First-principles data

Formula & Space group & Method & Result \\
\hline
K3As7 & R3m & r²SCAN+rVV10 & theoretical density 3.17 g/cm³; cohesive energy 2.76 eV per atom \\
Ti2FeCo2Sb2 & P-4m2 & r²SCAN+rVV10 & total magnetic moment per atom 0.32 μB per atom \\
CsTlAl2O4 & F-43m, #216 & HSE06 & calculated min. direct gap 4.56 eV; calculated band gap with SOC 4.08 eV; theoretical density 5.74 g/cm³; signed distance to the hull of all other phases (positive above) 32 meV per atom \\
ScAg2Al & Fm-3m, #225 & r2SCAN & theoretical density 6.77 g/cm³; signed distance to the hull of all other phases (positive above) -11 meV per atom; cohesive energy 3.67 eV per atom; N(EF) 0.37 per eV per atom \\
AgV2S4 & C2/m, #12 & r2SCAN & volume 18.2 Å3/atom \\
LiZnN & F-43m & G0W0 with the Wannier-Mott model (from r²SCAN) & G0W0-BSE energy of the first direct exciton 1.97 eV \\
MnCrAsO6 & P42nm, #102 & PBE+U & total magnetic moment per atom 0.00 μB per atom \\
LuIrF6 & R-3, #148 & r²SCAN+rVV10 & ΔEf -2.92 eV per atom \\
CsMgF3 & Pm-3m & r²SCAN+rVV10 & theoretical density 4.90 g/cm³; signed distance to the hull of all other phases (positive above) 36 meV per atom; cohesive energy 4.57 eV per atom \\
BiSeBr & Pnma, #62 & an optimally tuned hybrid (PBE-based) & tuned short-range exact-exchange admixture 35.7 %; spread of the Wannier function used for tuning 2.06 Å² \\
BaCu2P4 & I4/mmm, #139 & HSE06 & calculated band gap 0.00 eV \\
YFe2Co & R-3m, #166 & r2SCAN & total magnetic moment per atom 1.49 μB per atom \\